{"compound": "orthorhombic TiCrCN", "space_group": "Pmmm", "system": "+2.4% biaxial strain in the (001) plane", "method": "PET-OMat-S (machine-learned potential)", "energy relative to the unstrained structure [meV per atom]": 16.99, "average in-plane stress (σ_xx + σ_yy)/2 (tensile > 0) [GPa]": 11.70}
{"compound": "Sc4InYN6", "space_group": "Cm", "method": "DFT (PBEsol)", "directionally averaged hole effective mass (harmonic mean) [m_0]": 0.476}